DFT results

formula & system & theory & remark & interlayer relaxation between cation layers 1 and 2 relative to the bulk (numbered from the surface, averaged over both faces) [%] & interlayer relaxation between cation layers 2 and 3 relative to the bulk (numbered from the surface, averaged over both faces) [%] & interlayer relaxation between cation layers 3 and 4 relative to the bulk (numbered from the surface, averaged over both faces) [%] & interlayer relaxation between cation layers 4 and 5 relative to the bulk (numbered from the surface, averaged over both faces) [%] \\
\hline
slab model of the tetragonal HfO$_{2}$ (100) surface (P42/nmc, free-standing, 8 cation layers) & orientation given for a 3.6 × 3.6 × 5.2 Å bulk cell, each surface with 1 NH in place of 1 O per 37 Å² & r2SCAN+rVV10 & not checked against measurements; it may have no barrier to the lower form; only metastable & -15.6 & 5.2 & 0.9 & -1.6 \\